Relaxed structures from a DFT study of the gas-phase protolysis Al(C2H5)Cl2 + HCl → AlCl3 + C2H6

They can include metastable forms and fragments. Learned potentials proposed many of the starting structures.

The reactants' complex (1 Al, 2 C, 3 Cl and 6 H atoms, singlet), relaxed in ωB97X-D3(BJ):
12
pbc="F F F"
Al 1.11 -0.65 -0.44
C 0.376 1.01 0.228
H 1.144 1.483 0.867
H 0.247 1.703 -0.624
C -0.938 0.851 1.006
H -1.318 1.815 1.383
H -1.732 0.414 0.377
H -0.814 0.183 1.873
Cl 2.745 -0.668 -1.761
Cl 0.824 -2.44 0.666
Cl -0.748 -1.298 -2.11
H -0.897 -2.404 -1.465
